| formula | symmetry | method | distance to the next valence band [eV] |
|---|---|---|---|
| KCuO | I4/mmm, no. 139 | DFT (r2SCAN) | 0.19 |
| C18H38N4O7 | C2, no. 5 | r2SCAN+rVV10 | 0.04 |
| Rb2SnAs2 | Ibam, no. 72 | r2SCAN+rVV10 | 0.28 |
| Ca5As8 | C2/m, no. 12 | r2SCAN+rVV10 | 0.02 |
| C11H12N2O3S | P-1, no. 2 | r2SCAN+rVV10 | 0.00 |
| Rb3TlW2S8 | P-3m1, no. 164 | r2SCAN+rVV10 | 0.21 |
| C22H18Cl2N2Pd | P-1, no. 2 | r2SCAN+rVV10 | 0.00 |
| HgZn3S4 | Pmn21 | DFT (r2SCAN) | 0.00 |
| Ca4PSe2Br | P2/m, no. 10 | r2SCAN+rVV10 | 0.13 |
| ordered In0.75Al0.25As | P-43m, no. 215 | r2SCAN+rVV10 | 0.00 |
| Cs3HoY2Se6 | C2/m, no. 12 | r2SCAN+rVV10 | 0.00 |
| CsZnPO4 | P21/c | DFT (r2SCAN) | 0.00 |
| Zr2RuPtBi2 | I-42d, no. 122 | DFT (r2SCAN) | 0.00 |
| CaZn2As2 | P-3m1, no. 164 | DFT (r2SCAN) | 0.00 |
| AgAsOSe | P21, no. 4 | DFT (r2SCAN) | 0.02 |
| GeAs4Se8 | F-43m, no. 216 | r2SCAN+rVV10 | 0.00 |
| KRhCdH6 | P312, no. 149 | DFT (r2SCAN) | 0.00 |
| Ca3(SeO4)(TeO3)2 | P21 | DFT (r2SCAN) | 0.16 |
| Ba(AsF6)F | P-1, no. 2 | DFT (r2SCAN) | 0.18 |
| BaSrSiO4 | P21/m | DFT (r2SCAN) | 0.04 |
| K4HCl2F | P2/m, no. 10 | r2SCAN+rVV10 | 1.68 |
| Cs3Ca2Br3Cl4 | Immm, no. 71 | r2SCAN+rVV10 | 0.07 |
| Sb2Si3O9 | P63/m | r2SCAN+rVV10 | 0.52 |
| monoclinic NdAl3(BO3)4 | C2/c, no. 15 | DFT (r2SCAN) | 0.00 |
| Y(SH)3 | P63/m, no. 176 | DFT (r2SCAN) | 0.70 |
| Ca2ScSbO6 | C2/m, no. 12 | DFT (r2SCAN) | 0.14 |
| wolframite-type GaNbO4 | - | DFT (r2SCAN) | 0.01 |
| KTlSeO3 | P-3m1, no. 164 | DFT (r2SCAN) | 0.02 |
| Bi2Se2S | R-3m, no. 166 | r2SCAN+rVV10 | 1.17 |
| W2MoTe2Se4 | P3m1 | r2SCAN+rVV10 | 0.65 |
| LiZrIrSn | F-43m, no. 216 | DFT (r2SCAN) | 0.00 |
| Rb2CuAsCl6 | Fm-3m, no. 225 | r2SCAN+rVV10 | 0.47 |